DFT results

With transition-state theory on r²SCAN+rVV10, we obtain for bis(ethylcyclopentadienyl)ruthenium adsorbed on a full inhibitor layer of HCOOH (bound by HCOOH → CHO2* + ½ H2; 6.7 per nm²), less one molecule per cell, on pristine Cu(111) (1.48 nm² cell, gas at 10 Pa) (remark: not checked against measurements; with estimated vibrations) a log10 of the equilibrium site occupancy (fraction of sites) by the intact molecule at 250 °C, neglecting reactions of -5.9.
Calculations on gaseous GeHI3 (name: triiodogermane) with CCSD(T)//ωB97X-D3(BJ) (remark: not checked against measurements; probably a little low, as the bonds to iodine come out too short) yield a VEA of 1.01 eV and a VDE (anion) of 2.74 eV.
With r²SCAN+rVV10, we obtain for tetragonal (P42/nmc) Hf0.5Zr0.5O2 with Y on 12.5% of the cation sites and Ta on 12.5% of the cation sites (stress-free, one quasi-random Hf12Zr12Y4Ta4O64 cell) a volume per cation of 33.72 Å^3.
Calculations on the reaction Ru(EtCp)2 → C14H17Ru* + H* (by C-H scission, and then H2O leaves to the gas; Ru(EtCp)2 = bis(ethylcyclopentadienyl)ruthenium) at a full inhibitor layer of acetylacetone (enol) (bound by Hacac + OH* → C5H7O2* + H2O; 2.8 per nm²) on native oxide of Co metal (wurtzite CoO(0001) model, 5.7 bridging OH groups per nm²) (1.40 nm² cell, gas at 10 Pa) with transition-state theory on optB88-vdW//r²SCAN+rVV10 (remark: not checked against measurements; from a constrained structure, not a true saddle; other bonds change too; the highest top is that of the by-product's leaving; the true top may be higher; this method nearly closes the oxide's gap; with estimated vibrations) yield a log10 of the site-normalized net reaction rate in s⁻¹ at 150 °C, with competing channels neglected of -25.8, a log10 of the site-normalized net reaction rate in s⁻¹ at 250 °C, with competing channels neglected of -21.1 and a log10 of the site-normalized net reaction rate in s⁻¹ at 350 °C, with competing channels neglected of -17.9.
Calculations on zinc-blende-type AlN alloyed with Ca and Ta at cation fractions of 25% and 12.5%, respectively (stress-free, one quasi-random Al30Ca12Ta6N48 cell) with r²SCAN+rVV10 yield a mean Bader net atomic charge on aluminum of 2.48 e, a mean Bader net atomic charge on tantalum of 2.45 e, a mean Bader net atomic charge on calcium of 1.44 e and a mean Bader net atomic charge on nitrogen of -2.21 e.
With ωB97M-V/SMD//B3LYP-D4, we obtain for the third transition state in the aqueous cleavage of the Si-O bond of SiF3-OSiF3 (a cluster model of SiO2) by acid hydrolysis with H3O⁺ (3 further explicit waters, etchant at 1 mol/L, associative path; at this point: Si-O breaks and H transfer) a Wiberg bond index of the Si–O bond to the leaving group of 0.20, an IAO net charge q(Si) of the central atom of 2.09 e and an IAO charge on the leaving O of -0.96 e.
Calculations on w-GaN:Sc with Sc at 16.7% of cation sites ((0001) film at -1% biaxial strain, one quasi-random Ga40Sc8N48 cell) with r²SCAN+rVV10 yield a ρ of 5.686 g/cc, an effective polar phonon frequency perpendicular to c of 559 cm^-1 and a c-axis effective polar phonon wavenumber of 518 cm^-1.
Calculations on the gas-phase reaction Hf(CH3)2Cp2 + cyclo[CH2SiH2CH2SiH2] → Hf(CH2SiH2CH2SiH2(cyclo[CHCHCHCHCH]))(CH3)2Cp (second reactant: a molecular model of a carbosilane ring of two Si; surface modeled: a low-k organosilicate) with PW6B95-D3(BJ)//ωB97X-D3(BJ) (remark: not checked against measurements; another of the model's groups binds in the highest saddle, which may lie too low; part of the path wasn't followed, so the barrier may be higher) yield a 298 K activation enthalpy for the singlet channel measured from the separated-reactant asymptote of 189.4 kJ mol⁻¹.